Relaxed structures from a DFT study of the step BH3 → BH2* + H* on bare Ru(0001)

They can include metastable forms, forms that only their symmetry keeps from distorting, and reference structures, such as a clean host or a free molecule. Many lattices were held, and may come from another functional. Learned potentials proposed many of the starting structures, and made any amorphous part.

A slab (1 B, 3 H and 64 Ru atoms), relaxed in r2SCAN+rVV10 with the first 32 atoms held:
68
Lattice="10.788 0 0 -5.394 9.3427 0 0 0 18" pbc="T T F"
Ru 0 1.557 4.75
Ru 2.697 1.557 4.75
Ru 5.394 1.557 4.75
Ru 8.091 1.557 4.75
Ru -1.348 3.893 4.75
Ru 1.349 3.893 4.75
Ru 4.046 3.893 4.75
Ru 6.743 3.893 4.75
Ru -2.697 6.229 4.75
Ru 0 6.229 4.75
Ru 2.697 6.229 4.75
Ru 5.394 6.229 4.75
Ru -4.045 8.564 4.75
Ru -1.348 8.564 4.75
Ru 1.349 8.564 4.75
Ru 4.046 8.564 4.75
Ru 1.349 0.779 6.876
Ru 4.045 0.779 6.876
Ru 6.743 0.779 6.876
Ru 9.44 0.779 6.876
Ru 0 3.114 6.876
Ru 2.697 3.114 6.876
Ru 5.394 3.114 6.876
Ru 8.091 3.114 6.876
Ru -1.348 5.45 6.876
Ru 1.349 5.45 6.876
Ru 4.046 5.45 6.876
Ru 6.743 5.45 6.876
Ru -2.697 7.786 6.876
Ru 0 7.786 6.876
Ru 2.697 7.786 6.876
Ru 5.394 7.786 6.876
Ru 0.009 1.548 9
Ru 8.101 1.548 9.004
Ru 2.704 1.55 8.996
Ru 5.397 1.555 9.007
Ru -1.35 3.899 9.008
Ru 1.355 3.889 9
Ru 4.054 3.891 8.996
Ru 6.75 3.88 8.998
Ru -2.686 6.222 8.963
Ru -0.006 6.227 9.009
Ru 2.71 6.225 9.001
Ru 5.4 6.221 9.013
Ru -4.036 8.562 9.012
Ru -1.335 8.564 8.999
Ru 1.36 8.561 9.004
Ru 4.051 8.561 9.012
Ru 1.347 0.793 11.049
Ru 4.056 0.793 11.048
Ru 6.743 0.779 11.045
Ru 9.45 0.786 11.047
Ru 2.71 3.106 11.045
Ru 5.387 3.097 11.048
Ru 8.089 3.062 11.044
Ru 4.033 5.445 11.05
Ru 0.045 7.815 11.045
Ru 2.695 7.773 11.046
Ru 5.364 7.803 11.045
Ru -0.005 3.095 11.065
Ru -1.283 5.412 11.14
Ru 6.669 5.401 11.107
Ru 1.361 5.463 11.066
Ru -2.692 7.873 11.107
H -0.004 4.673 12.196
B -2.745 6.255 12.396
H 7.043 5.572 12.903
H -2.654 7.462 12.903

A slab (1 B, 3 H and 64 Ru atoms), relaxed in rev-vdW-DF2 with the first 32 atoms held:
68
Lattice="10.788 0 0 -5.394 9.3427 0 0 0 18" pbc="T T F"
Ru 0 1.557 4.75
Ru 2.697 1.557 4.75
Ru 5.394 1.557 4.75
Ru 8.091 1.557 4.75
Ru -1.348 3.893 4.75
Ru 1.349 3.893 4.75
Ru 4.046 3.893 4.75
Ru 6.743 3.893 4.75
Ru -2.697 6.229 4.75
Ru 0 6.229 4.75
Ru 2.697 6.229 4.75
Ru 5.394 6.229 4.75
Ru -4.045 8.564 4.75
Ru -1.348 8.564 4.75
Ru 1.349 8.564 4.75
Ru 4.046 8.564 4.75
Ru 1.349 0.779 6.876
Ru 4.045 0.779 6.876
Ru 6.743 0.779 6.876
Ru 9.44 0.779 6.876
Ru 0 3.114 6.876
Ru 2.697 3.114 6.876
Ru 5.394 3.114 6.876
Ru 8.091 3.114 6.876
Ru -1.348 5.45 6.876
Ru 1.349 5.45 6.876
Ru 4.046 5.45 6.876
Ru 6.743 5.45 6.876
Ru -2.697 7.786 6.876
Ru 0 7.786 6.876
Ru 2.697 7.786 6.876
Ru 5.394 7.786 6.876
Ru 0.007 1.549 9.006
Ru 2.702 1.551 9.001
Ru 5.395 1.556 9.012
Ru 8.099 1.551 9.009
Ru -1.351 3.899 9.012
Ru 1.353 3.89 9.006
Ru 4.052 3.891 9.002
Ru 6.749 3.881 9.004
Ru -2.687 6.223 8.973
Ru -0.007 6.228 9.013
Ru 2.708 6.226 9.006
Ru 5.398 6.223 9.018
Ru -4.039 8.563 9.018
Ru -1.336 8.564 9.004
Ru 1.356 8.56 9.009
Ru 4.051 8.561 9.016
Ru 1.347 0.793 11.065
Ru 4.054 0.792 11.064
Ru 6.741 0.78 11.061
Ru 9.447 0.786 11.062
Ru -0.005 3.096 11.081
Ru 2.709 3.107 11.062
Ru 5.387 3.099 11.064
Ru 8.089 3.065 11.062
Ru -1.286 5.414 11.149
Ru 4.032 5.445 11.066
Ru 6.668 5.404 11.118
Ru 1.361 5.462 11.08
Ru 0.042 7.813 11.061
Ru 2.695 7.774 11.062
Ru 5.365 7.802 11.062
Ru -2.695 7.872 11.118
H -0.003 4.672 12.225
B -2.741 6.253 12.428
H 7.06 5.562 12.937
H -2.636 7.454 12.937

A slab (1 B, 3 H and 64 Ru atoms), relaxed in PBEsol with the first 32 atoms held:
68
Lattice="10.788 0 0 -5.394 9.3427 0 0 0 18" pbc="T T F"
Ru 0 1.557 4.75
Ru 2.697 1.557 4.75
Ru 5.394 1.557 4.75
Ru 8.091 1.557 4.75
Ru -1.348 3.893 4.75
Ru 1.349 3.893 4.75
Ru 4.046 3.893 4.75
Ru 6.743 3.893 4.75
Ru -2.697 6.229 4.75
Ru 0 6.229 4.75
Ru 2.697 6.229 4.75
Ru 5.394 6.229 4.75
Ru -4.045 8.564 4.75
Ru -1.348 8.564 4.75
Ru 1.349 8.564 4.75
Ru 4.046 8.564 4.75
Ru 1.349 0.779 6.876
Ru 4.045 0.779 6.876
Ru 6.743 0.779 6.876
Ru 9.44 0.779 6.876
Ru 0 3.114 6.876
Ru 2.697 3.114 6.876
Ru 5.394 3.114 6.876
Ru 8.091 3.114 6.876
Ru -1.348 5.45 6.876
Ru 1.349 5.45 6.876
Ru 4.046 5.45 6.876
Ru 6.743 5.45 6.876
Ru -2.697 7.786 6.876
Ru 0 7.786 6.876
Ru 2.697 7.786 6.876
Ru 5.394 7.786 6.876
Ru -2.687 6.223 8.949
Ru 0.008 1.548 8.981
Ru 8.1 1.549 8.984
Ru 2.703 1.55 8.977
Ru 5.396 1.556 8.987
Ru -1.351 3.898 8.988
Ru 1.354 3.889 8.982
Ru 4.054 3.891 8.977
Ru 6.749 3.879 8.98
Ru -0.006 6.229 8.988
Ru 2.709 6.226 8.981
Ru 5.398 6.222 8.991
Ru -4.039 8.564 8.992
Ru -1.334 8.565 8.98
Ru 1.36 8.561 8.984
Ru 4.05 8.561 8.992
Ru 1.346 0.793 11.014
Ru 4.055 0.793 11.013
Ru 6.74 0.78 11.009
Ru 9.449 0.786 11.01
Ru -0.004 3.097 11.029
Ru 2.71 3.108 11.01
Ru 5.386 3.098 11.013
Ru 8.089 3.061 11.012
Ru 4.032 5.445 11.014
Ru 1.361 5.463 11.029
Ru 0.045 7.815 11.011
Ru 2.695 7.773 11.011
Ru 5.362 7.803 11.011
Ru -1.281 5.411 11.096
Ru 6.667 5.401 11.065
Ru -2.693 7.875 11.067
H 0.003 4.669 12.15
B -2.739 6.252 12.336
H 7.032 5.564 12.845
H -2.653 7.476 12.846
